Simulation summary

- Cs3AsO3 (P213, no. 198): r2SCAN+rVV10 E_form -1.75 eV atom⁻¹
- Pd2Ta5Mo2N6 (R3m, no. 160), ISPIN = 1: r2SCAN+rVV10 E_form -0.90 eV atom⁻¹
- Sc15Mg6B18F2 (P31m, no. 157): r2SCAN E_form -0.84 eV atom⁻¹
- Li7GaNb8O16 (P-3m1): r2SCAN E_form -2.45 eV atom⁻¹
- Ag15Ge2P15N32 (P1): HSE06 E_form -0.06 eV atom⁻¹
- PbZn15Sn16O48 (R3): r2SCANh E_form -1.72 eV atom⁻¹
- VZn2Al (P4/mmm): revTPSS E_form -0.17 eV atom⁻¹
- W8CuSi15 (P4mm, no. 99): r2SCAN E_form -0.25 eV atom⁻¹
- CdGa2Al2SiSb6 (I-42d, no. 122): r2SCAN+rVV10 E_form -0.12 eV atom⁻¹
- Al4SnO8 (C2/m): r2SCAN E_form -2.83 eV atom⁻¹
- ordered Hg0.25Zn0.75O (I-4m2, no. 119): r2SCAN+rVV10 E_form -1.28 eV atom⁻¹
- Ti4Ge7TcF32 (Pm, no. 6): r2SCAN+U+rVV10 E_form -2.77 eV atom⁻¹
- AgCuGaBS4 (P2221, no. 17): r2SCAN+rVV10 E_form -0.49 eV atom⁻¹
- AlB2-type TiB2 (P6/mmm): PBEsol E_form -1.12 eV atom⁻¹ [expt.: formation enthalpy = -77.4 kcal/mol (298 K, oxygen bomb calorimetry)]
- BaZrAs2 (R-3m): r2SCAN E_form -1.33 eV atom⁻¹
- ordered InAs0.25P0.75 (P-43m, no. 215): r2SCAN+rVV10 E_form -0.35 eV atom⁻¹